First-principles data

Ti3TaC (C2/m), neutral Ta vacancy, 30-atom cell | MS1 | density of states within about 0.4 eV of the Fermi level 0.941 states/eV per atom
monoclinic Cu3AgP4Se4 (#6) | PET-OMat-S (machine-learned potential) | bulk modulus 63 GPa
orthorhombic Ru5Si3 (#55), substitutional Co impurity at the Ru site (Co_Ru) (next to 7 Ru and 6 Si), 1 in every 20 substituted | MACE-MPA-0 (machine-learned potential) | substitution energy 0.06 eV
rhombohedral Mg2Cd3S5 (#166), (11-20) face, 7.5 Å thick | TASK | theoretical band gap 2.06 eV
monoclinic LaCu2F6 (#12), (010) face, 4.1 Å thick | HISS (remark: doubtful: the cells may be in different spin or electronic states, so their differences needn't come from the stated change) | ionization energy 5.47 eV
tetragonal TaNb2Co9 (#123), neutral Co-on-Ta antisite (Co_Ta), 48-atom host supercell | PBEsol | density of states within about 0.4 eV of the Fermi level 1.150 states/eV per atom | spin polarisation near the Fermi level -6.63 % | net spin moment of the cell 9.413 μB | largest spin moment on one atom 1.882 μB
tetragonal VTaO4 (#119) | WC | density of states within about 0.4 eV of the Fermi level 0.464 states/eV per atom | spin polarisation near the Fermi level 92.41 % | largest spin moment on one atom 1.798 μB
HfSnS2 (R-3m) | r2SCAN | volume 23.8 Å³/atom
monoclinic Cs4CdZnPb2 (#12), neutral Cd vacancy (V_Cd), 32-atom host supercell | HSE06 | theoretical gap between filled and empty levels 0.187 eV
trigonal NaCaYF6 (#143), neutral native F interstitial (F_i), 27 atoms per supercell, pure elements as reference | PBEsol | formation energy 0.95 eV
tetragonal Ti8Zn (#139), (001) face, 5.9 Å thick | BEEF-vdW | work function 3.95 eV
monoclinic Pb5SnS3Se3 (#6) | PBEsol0 | theoretical widest gap near the Fermi level 1.065 eV | theoretical gap between filled and empty levels 1.065 eV
tetragonal Zn4SSePo2 (#121) | LDA | volume 25.5 Å³/atom
monoclinic Nb5V (#12), (110) face, 6.1 Å thick | LDA | work function 3.31 eV
Sc2Se3 (Fddd), (010) surface, 10.7 Å film | HISS | theoretical band gap 2.16 eV; vs measured: bulk Sc2Se3 (Fddd): band gap 2.13 eV
monoclinic MgSn2 (#12), (110) face, 12.3 Å thick | r2SCAN | theoretical band gap 0.00 eV